compound & symmetry & system & method & remark & result \\
\hline
HF2⁻-induced Si–Si cleavage of SiH(OH)2-SiH3 in water (cluster model for Si) & - & associative attack at 1 molar etchant, with 3 more water molecules included explicitly & PBE0-D3(BJ)/SMD//B3LYP-D4 & this method missed its lab check; the change with temperature is unreliable & common logarithm of the transition-state theory (TST) rate per bond per second in 1 molar etchant at 80 °C 2.9 \\
Si (elemental silicon) & - & N_Si defect, spin-polarized, total moment 1 μB at charge state 0 and 0 μB at charge state -1 & HISS & such values missed their lab check & optical ionization energy (vertical) for electron detrapping from charge -1 0.48 eV; classical (Franck-Condon) emission energy for radiative hole capture at charge -1 0.94 eV \\
gaseous Hf(iPr)Cl3 & - & name: trichloro(isopropyl)hafnium & ωB97M-V without VV10//ωB97X-D3(BJ) & not checked against measurements & static electronic polarizability (α_xx + α_yy + α_zz)/3 17.7 Å^3 \\
amorphous Ga-Zn oxide (Ga:Zn = 5:1) & - & O atom (bonded to 3 Ga; 2.85 Å from the defect) at an O vacancy holding two H (charge +2; as one H on metal and a hydroxyl; the missing O was bonded to 3 Ga; nearest metals Ga at 1.8 Å, Ga at 1.9 Å, Ga at 2.2 Å, Ga at 3.4 Å and Ga at 3.7 Å) & LAK on r²SCAN geometries & such values missed their lab check; a learned potential made the glass & oxygen-17 quadrupolar coupling C_Q 4.59 MHz \\
gas-phase ion-pair formation e⁻ + Si(O)Me → SiO⁻ + CH3⁺ + e⁻ & - & - & B2GP-PLYP-D3(BJ)//ωB97X-D3(BJ) & not checked against measurements & thermochemical threshold E_th(0 K) 10.64 eV \\
N occupying the oxygen site in amorphous 4:2:3 In-Ga-Zn oxide & - & E_F = E_C, with ½N2 and ½O2 as reference states & HISS & a learned potential made the glass; not checked against measurements, and a related check on crystals missed & SD of E_form over sites (charge state +1) 0.33 eV; SD of E_form over sites (charge state -1) 0.37 eV \\
the reaction CH2CHC* → CHCHC* + H* on Si-terminated TaSi2(10-12) & - & - & optB88-vdW//rev-vdW-DF2 & not checked against measurements; the surface itself rearranges & energy of reaction with all species adsorbed separately -0.35 eV \\
subsurface O interstitial in Pt(111) & - & most stable subsurface site at depths of 2.15 to 4.3 Å, 2.1 O per nm² & r²SCAN+rVV10 on rescaled rev-vdW-DF2 geometries & the same calculation in rev-vdW-DF2 missed its lab check on pure metals & energy of absorption of oxygen with respect to gaseous H2O minus H2 (negative when exothermic) 3.72 eV; energy relative to adsorbed O 2.66 eV \\
hydroxylated m-HfO2(-111) with 2.3 terminal and 2.3 bridging OH groups per nm² & - & band of the rock of CH3 bonded to C (mixed with the twist of CH2 bonded to C and S; C-C stretch of CH3 bonded to C; the higher in wavenumber of 2 such; 2 modes per cell) at the reacting site after the step OH* + EtSH → SEt* + H2O, lateral cell size 1.3 nm² & rev-vdW-DF2 & such values missed their lab check in r2SCAN+rVV10; the product may have lower forms & intensity-weighted band center in the harmonic approximation 1026 1/cm \\
adsorption system SiH3OC(CF3)(CHC(CF3)(O)) on rhodium (211) & - & - & rev-vdW-DF2 & some starts fell apart, so it may be short-lived & shortest O–Rh bond length between adsorbate and surface 2.06 Å; shortest C–Rh bond length between adsorbate and surface 2.15 Å; maximum O–C bond distance in the adsorbate 1.36 Å; maximum C-C bond length within the adsorbate 1.53 Å; intramolecular O–Si bond length of the adsorbed species 1.69 Å; intramolecular Si–H bond length of the adsorbed species 1.49 Å \\
added aluminum atom in sp²-hybridized amorphous BN & - & defect charge +1, E_F at mid-gap, mean over cells (lowest-energy site in each) & HSE06 on r²SCAN geometries & not checked against measurements; the glass is a bond-switching model & solution energy relative to a free Al atom -6.96 eV \\
W(CH3)5(ads) → W(CH3)4(ads) + CH3(ads) on Si-terminated t-WSi2(112) & - & - & optB88-vdW//rev-vdW-DF2 & the same calculation in rev-vdW-DF2 missed its lab check; further bonds break past the saddle & forward activation barrier from the adsorbed reactant 0.02 eV \\
fragmentation of the Si(CH3)3(OC(CF3)(CHC(CF3)(O))) adsorbate into surface-bound Si(CH3)2(OC(CF3)(CHC(CF3)(O))) and CH3 species on the iridium (111) surface & - & - & harmonic transition-state theory on r²SCAN+rVV10//rev-vdW-DF2 & the same calculation in rev-vdW-DF2 missed its lab check on barriers & log10 k_f(200 °C) in s⁻¹ 2.0; log10 k_f(300 °C) in s⁻¹ 3.7; log10 k_f(400 °C) in s⁻¹ 4.9; 300 °C reverse rate constant per site at unit coverages, log10(k/s⁻¹) -4.4; log10 of the fraction of gas-phase collisions with the surface that lead to reaction at 300 °C 0.0 \\
the reaction MoOCl4(g) + 4/3 Al(CH3)3(g) → Mo(s) + 4/3 AlCl3(g) + CO(g) + 3/2 H2(g) + 3 CH3(g) & - & - & ωB97M-V with measured sublimation enthalpies & this method missed its lab check & ΔH_rxn(298 K) 1.49 eV \\
amorphous oxide with a metal composition of In:Ga:Zn = 3:1:1 & - & O atom (bonded to 3 In; 3.46 Å from the defect) at an O vacancy (charge 0; the missing O was bonded to 2 In and 2 Zn; nearest metals In at 1.8 Å, Zn at 2.0 Å, Zn at 2.1 Å, In at 2.4 Å and Zn at 3.2 Å) & LAK on r²SCAN geometries & such values missed their lab check; a learned potential made the glass & oxygen-17 quadrupolar coupling C_Q 5.66 MHz \\
cubic CoAl (cobalt monoaluminide) & Pm-3m & C_i defect, p(CH4) = p(H2) = 1 bar, assuming no compound formation & r²SCAN+rVV10 on rescaled r²SCAN geometries & not checked against measurements; run without spin, though r2SCAN would give the crystal moments & log₁₀ solubility of C (C/host atomic ratio) at 100 °C -57.5; log₁₀ solubility of C (C/host atomic ratio) at 400 °C -29.5; log₁₀ solubility of C (C/host atomic ratio) at 800 °C -16.3 \\
InGaZnO4 & P2/m & Rh on Ga's site, with its cations ordered, in its lowest form at each charge & HSE & not checked against measurements & ΔV_rel (q = +1, E_F = E_V) 5.3 Å^3; relaxation volume (charge state +1, electron reservoir at the CBM) 8.9 Å^3 \\
wz-AlN:Be,Hf with 25% Be and 25% Hf as percentages of all cation sites & - & single-domain, fully relaxed Al24Be12Hf12N48 supercell, one special quasi-random structure & r²SCAN+rVV10 & not checked against measurements & elastic stiffness constant C11 259 GPa; elastic stiffness constant C12 128 GPa; elastic stiffness constant C13 119 GPa; elastic stiffness constant C33 244 GPa; elastic stiffness constant C44 105 GPa \\
the gas-phase ion-pair formation e⁻ + Mo(iPr)Cl5 → Mo(iPr)Cl4⁺ (rearranged) + Cl⁻ + e⁻ & - & - & r²SCAN-D4//ωB97X-D3(BJ) & not checked against measurements & thermochemical threshold E_th(0 K) 5.78 eV \\
GaN(0001) surface with 3/4 ML OH and 1/4 ML H2O atop the surface Ga atoms & - & lateral cell area of 1.05 nm² & HSE06//r²SCAN+rVV10 & the polar slab has an unscreened field & E_v of the slab's upper half relative to E_vac -7.14 eV; E_CBM − E_vac for the slab's top half -2.93 eV \\
Mg in place of Al paired with Hf in place of Al at the 180° domain wall on (11-20) in wurtzite AlN & - & the armchair inversion boundary, charge 0, defect at (0.333, 0.667, 0) and (-0.667, -0.333, 0) of the non-polar parent's cell, one defect per 107 Å² of wall, wall moving held flat & LDA on r²SCAN+rVV10 geometries & not checked against measurements & overall energy barrier for the domain wall to pass the defect, easier direction 2.011 eV; overall activation energy for the domain wall to cross the defect, harder direction 2.015 eV; activation energy for motion of an equal area of pristine domain wall 1.946 eV \\
amorphous Ga-Zn oxide (Ga:Zn = 1:2) & - & Zn atom (bonded to 4 O at 1.94 to 2.00 Å), defect-free, quenched sample 2 & r²SCAN with semicore states & such values missed their lab check; a learned potential made the glass & nuclear quadrupole coupling constant C_Q of ⁶⁷Zn 13.2 MHz \\
zircon-type hafnium orthosilicate & - & Ti_Hf defect, lowest-energy structure taken separately for each charge & DD-r²SCAN & the supercell may bias an open shell's anisotropy; not checked against measurements & change in formation energy per unit tensile biaxial strain in the (001) plane for charge state -2 with the Fermi level at the valence band maximum -102 meV/%; dE_f/dε for uniaxial stress ∥ [100] (ε > 0 in tension, q = -2, E_F = E_VBM, min. over orientations) -65 meV/%; formation energy change per unit tensile strain under [100] uniaxial stress, highest value over orientations, q = -2, E_F at the valence band maximum -32 meV/% \\
(101) surface of α-cristobalite SiO2 with a single-silanol density of 4.9 nm⁻² & - & N atom (in C6H20HfLaN3O2; bonded to 2 C, Hf and La) of the adsorbed product of the step La-O-H* + Hf(NMe2)4 → La-O-Hf(NMe2)3* + HNMe2 (earlier: LaCp3 binds at O-H and loses Cp as CpH, then H2O replaces the grafted group's Cp with OH, releasing CpH (twice)), surface concentration Γ = 0.61 nm⁻² & r²SCAN ΔSCF on r²SCAN+rVV10 geometries & not checked against measurements; the product may have lower forms & N 1s binding energy shift relative to N bonded to 2 C and one Hf in gas-phase TDMAH 0.87 eV; initial-state term of ΔE_B(N 1s), referenced to N coordinated to 2 C and Hf in the free Hf(NMe₂)₄ molecule 1.39 eV; N 1s BE shift, final-state part (ref. N bonded to 2 C and Hf in TDMAH gas) -0.52 eV \\
gas-phase dissociation BH2(NEtMe) → BH2 + NEtMe & - & - & r²SCAN-D4//ωB97X-D3(BJ) & not checked against measurements & BDE at 0 K 5.28 eV \\
bilayer of WSSe (S-W-Se from the bottom) on WSe2 midway between AbA BaB and AbA CbC stacking & - & registry given bottom first, anions in caps, strained to a shared lattice constant a & LDA & not checked against measurements & total energy referenced to the AbA BaB-stacked structure 28.98 meV per unit cell; interlayer distance between facing atomic planes 3.163 Å; out-of-plane potential difference (top minus bottom, in vacuum) 600.5 mV \\
electron-impact ion-pair formation from gas-phase SbOF giving SbF⁺ and O⁻ & - & - & B2GP-PLYP-D3(BJ)//ωB97X-D3(BJ) & not checked against measurements & thermochemical threshold E_th(0 K) 11.95 eV \\
4H-SiC & P63mc & Ni on C's site, on the 2a site with 4 Si neighbours at a mean 1.89 Å & r²SCAN & - & net atomic charge of Ni from Bader analysis, defect charge state +2 -0.84 e; net atomic charge of Ni from Bader analysis, defect charge state +1 -1.59 e \\
elementary step HCN* + * → CH* + N* on Mo5Si3(110) with Si termination & - & - & harmonic transition-state theory on optB88-vdW//rev-vdW-DF2 & the same calculation in rev-vdW-DF2 missed its lab check on barriers & log10 k_f(200 °C) in s⁻¹ 4.3; log10 k_f(300 °C) in s⁻¹ 5.8; log10 k_f(400 °C) in s⁻¹ 6.9; 300 °C reverse rate constant per site at unit coverages, log10(k/s⁻¹) -1.1; log10 of the fraction of gas-phase collisions with the surface that lead to reaction at 300 °C 0.0 \\
pristine Ru(0001) & - & full inhibitor layer of acetone (bound by acetone → C3H5O* + ½ H2), 1.57 nm² periodic slab, molecular surface concentration 4.4 nm⁻² & r²SCAN+rVV10 & this method missed its lab check on layers' densities and losses & mean energy of reaction per molecule -1.13 eV; ΔE for re-adding the most weakly bound molecule to the layer -0.85 eV \\
amorphous oxide with a metal composition of In:Ga:Zn = 2:1:2 & - & H atom (neighbours Zn at 1.66 Å (which has 4 O); nearest O at 2.66 and 2.68 Å) with the most spin in its sphere at interstitial H (charge 0; as H on metal; nearest metals Zn at 1.7 Å, Ga at 3.0 Å, Zn at 3.4 Å, In at 3.4 Å and In at 3.5 Å) & LAK on r²SCAN geometries & a learned potential made the glass; the structure isn't a minimum in HSE06; this form is never the stable one in HSE06 & ¹H isotropic hyperfine parameter a 919 MHz; smallest-magnitude principal value of the ¹H hyperfine tensor 917 MHz; ¹H hyperfine coupling tensor principal component (intermediate in magnitude) 918 MHz; principal value of A(¹H) with the largest magnitude 920 MHz \\
solid Re(CO)5Br & - & molecular crystal, space group Pnma, 4 formula units per primitive cell & rev-vdW-DF2 & - & mean r(Re–Br) 2.647 Å; mean r(Re–C) 1.996 Å; intermolecular d_min(Br···C) 3.55 Å; intermolecular d_min(O···C) 3.20 Å; intermolecular d_min(O···O) 3.12 Å; intermolecular d_min(Re···Br) 4.29 Å \\